Simulation summary

Re [No. 194], Be on Re's site at the I2 stacking fault on (0001) by r²SCAN → beryllium Bader net charge at the nearest site to the fault plane 1.37 e, d_min(Be–X) at the site nearest the fault plane, X = any neighboring atom 2.707 Å, QTAIM charge of Be at a site remote from the fault 1.34 e, shortest bond length of Be in the bulk-like region away from the fault 2.70 Å, relaxation volume at a bulk-like site far from the fault plane -3.8 Å3
(111)-oriented bixbyite In2O3 with a bare surface, F atom (bonded to Mo; one of 4 alike) of intact adsorbed MoF6, coverage 0.56 per nm² by PBEsol ΔSCF on r2SCAN+rVV10 geometries (remark: not checked against measurements; partly dissociated, with a bond stretched by over 18%; at best metastable, as a reacted form is lower; a bond of the surface opens) → F 1s core-level shift (CLS) from the line of F bound to Mo in gas-phase MoF6 -3.62 eV
an As vacancy near the interface of HfO2 on GaAs(110), 3.1 Å into the GaAs from interface 1, the upper (110) face of GaAs against HfO2, at a site bonded to 4 Ga, Fermi level at the VBM of GaAs, against grey As by HSE (remark: one site in one model; the defect moves or rebonds away from this site; not converged with the cell's size; not checked against measurements) → E_form(q = -3) 5.12 eV
amorphous indium gallium zinc oxide with an atomic ratio of In:Ga:Zn = 4:1:1, In atom (bonded to 5 O; 3.46 Å from the defect) at an O vacancy (charge 0; the missing O was bonded to 4 In; nearest metals In at 1.8 Å, In at 2.1 Å, In at 2.2 Å, In at 2.8 Å and In at 3.5 Å) by r²SCAN (remark: such values missed their lab check, which had only other elements; a learned potential made the glass; includes a lasting rearrangement of the glass) → ¹¹⁵In quadrupolar coupling constant C_Q 312 MHz, electric-field-gradient (EFG) asymmetry η 0.55